First-principles data

* YScAg4 in Cmmm: PET-OMat-S (machine-learned potential) volume 20.4 Å³/atom
* orthorhombic Mg₄N₂Se in Cmcm: PBEsol energy of formation -0.83 eV/atom
* tetragonal CuRbS in I4/mmm, I4/mmm before relaxation: r2SCAN energy of formation -0.84 eV/atom
* monoclinic Ni₂FeTe₄ in C2/m, (001) biaxial strain, ε = +2%: r2SCAN lattice constant a 12.73 Å, lattice constant b 3.976 Å, lattice constant c 6.586 Å, density 7.920 g/cm³, mean distance to the nearest neighbour 2.572 Å, shortest distance from Fe to its first shell of neighbours 2.584 Å
* Sc9Ni2Pd in Immm: HSE12s theoretical band gap 0.00 eV
* orthorhombic BiMg₂AsO₆ in Cmcm: PBEsol mean electronic relative permittivity 3.721, long-wavelength refractive index (mean over directions) 1.929
* MgNi2Al in Fm-3m: PBEsol density of states within about 0.2 eV of the Fermi level 0.563 states/eV per atom, mean Fermi velocity 5.630 10⁵ m/s, shear modulus (Hill average) 56.76 GPa, Young's modulus (Hill average) 149.2 GPa, elastic constant C11 166.1 GPa, elastic constant C12 118.1 GPa
* hexagonal BaKAs in P6₃/mmc: PET-OMat-S (machine-learned potential) energy of formation -0.76 eV/atom
* L12 SnPd₃ in Pm3̄m: PBEsol shear modulus (Hill average) 67.18 GPa, Young's modulus (Hill average) 179.2 GPa, elastic constant C11 245.7 GPa, elastic constant C12 146.2 GPa, elastic constant C44 82.11 GPa, Poisson's ratio (Hill average) 0.334
* tetragonal AgAlTi₂ in P4/mmm: LDA density of states within about 0.4 eV of the Fermi level 1.164 states/eV per atom, highest zone-centre vibration of the computed cell 323.7 cm⁻¹
* LaAuOS in Cmme: WC mean electron mass 0.29 m_e
* hexagonal NiRu₃Mo₂ in P6̄m2: HSE06 density of states within about 0.2 eV of the Fermi level 0.587 states/eV per atom, spin polarisation near the Fermi level 1.36 %, largest spin moment on one atom 0.966 μB
* BaPdAlSi2 in I-4m2: r2SCAN volume 20.1 Å³/atom
* monoclinic ZrTeS₄ in P2/m: r2SCAN+D3(BJ) hole mass (harmonic mean over directions) 0.215 m_e
* tetragonal OsAgCsO₄ in I4̄: PBEsol volume 22.3 Å³/atom
* rhombohedral GeSn₄S₅ in R3̄m: LDA (remark: doubtful: it includes the strain energy of another functional's geometry) energy of formation -0.48 eV/atom
* tetragonal SrBa₂NAs in P4/mmm: LDA energy of formation -1.10 eV/atom
* rhombohedral GaIn₄P₃As₂ in R3m: GFN1-xTB (tight binding) shear modulus (Hill average) 21.26 GPa, Young's modulus (Hill average) 57.31 GPa, elastic constant C11 90.81 GPa, elastic constant C12 48.55 GPa, elastic constant C13 43.89 GPa, elastic constant C33 111.6 GPa
* hexagonal Sn₂GaLa₂Ge in P6̄m2: LAK density of states within about 0.2 eV of the Fermi level 0.507 states/eV per atom
* tetragonal Ag₄Mg₂LaSr₅ in I4/mmm: HSE06 volume 32.3 Å³/atom
* cubic ZrNiF₆ in Fm3̄m: AM05 net moment 0.25 μB/atom
* rhombohedral AuNaF₆ in R3̄m, P = 1.5 GPa: PBEsol volume 13.2 Å³/atom
* orthorhombic Na₆K₃As₂P in Immm: HSE06 theoretical band gap 1.34 eV
* trigonal HfLi₂F₆ in P3̄1m: PET-MAD-S 1.6+D3(BJ) (machine-learned potential) energy of formation -3.75 eV/atom